First-principles data

1. Ba$_{4}$LaO$_{5}$ (I4): HSE06 (remark: doubtful: it includes the strain energy of another functional's geometry) ΔE$_{f}$ -2.62 eV/atom
2. Sc$_{2}$MoMn (P4mm): r2SCAN+rVV10 (remark: doubtful: the reference from which the result counts may be unsound) ΔE$_{f}$ 0.12 eV/atom
3. MgLa$_{2}$SiO$_{6}$ (I4/m): LDA ΔE$_{f}$ -3.59 eV/atom
4. Zr$_{2}$FePtSbAs (Cc): PBEsol ΔE$_{f}$ -0.85 eV/atom
5. Li2PbGeSe4 (I-42m): PBEsol ΔE$_{f}$ -0.71 eV/atom
6. ScRh$_{4}$ (I4/m): HSE06 (remark: doubtful: it includes the strain energy of another functional's geometry) ΔE$_{f}$ -0.53 eV/atom
7. ordered Zn$_{0.3}$Cd$_{0.1}$Hg$_{0.6}$S$_{0.4}$Te$_{0.6}$ (Pm): r2SCAN ΔE$_{f}$ -0.34 eV/atom
8. MnIrCoGe (F$\bar{4}$3m): r2SCAN (remark: doubtful: it includes the strain energy of another functional's geometry) ΔE$_{f}$ -0.38 eV/atom
9. AuCu5Sn6 (P-3m1): PBEsol+D3(BJ) ΔE$_{f}$ -0.13 eV/atom
10. Ca2PdO4 (Fd-3m): r2SCAN ΔE$_{f}$ -1.64 eV/atom
11. CaSbF6 (R-3): PBEsol ΔE$_{f}$ -2.82 eV/atom
12. Ca$_{3}$Cu$_{2}$O$_{5}$ (Immm): PBEsol ΔE$_{f}$ -2.09 eV/atom
13. TiNb$_{5}$Ta$_{2}$C$_{6}$ (Amm2): MS0 (remark: doubtful: it includes the strain energy of another functional's geometry) ΔE$_{f}$ -0.53 eV/atom
14. Ba5Mg (C2/m): HSE06 (remark: doubtful: it includes the strain energy of another functional's geometry) ΔE$_{f}$ 0.04 eV/atom
15. Ti$_{6}$ZnAs$_{2}$ (P$\bar{6}$2m): HSE06 (remark: doubtful: it includes the strain energy of another functional's geometry) ΔE$_{f}$ -0.66 eV/atom
16. η-Ti$_{4}$Cu$_{2}$O: LDA (remark: doubtful: it includes the strain energy of another functional's geometry) ΔE$_{f}$ -1.02 eV/atom